α-quartz SiO2 in P3221, interstitial Ag, charge +2, spin 1/2, about C2 symmetry, nucleus: O with 2 Si at 1.69 Å and 1 Ag at 2.06 Å, 2.06 Å from the atom with the most spin, mean of 2 alike by r2SCAN on HSE06 geometries (remark: in a test radical the isotropic part was over 25% off the all-electron value) => isotropic ¹⁷O hyperfine constant A_iso -42.0 MHz, anisotropic part b of the ¹⁷O hyperfine interaction (A∥ = a_iso + 2b) -22.6 MHz